First-principles data

* Mg3BN3 (space group P4/mmm): PET-OMat-S (machine-learned potential) compression modulus 111 GPa
* Ti4MoWNi2 (space group P4/mmm): HSE06 hybrid DFT compression modulus 177 GPa
* Cu2NF (space group I41/amd): DFT-LDA density of states N(E) averaged over approximately E_F ± 0.2 eV 0.796 states/eV per atom
* Sb4SSe3Te2 (space group R3m), under biaxial strain of -2% in the (0001) plane: HSE06+D3 volume per atom 28 A^3/atom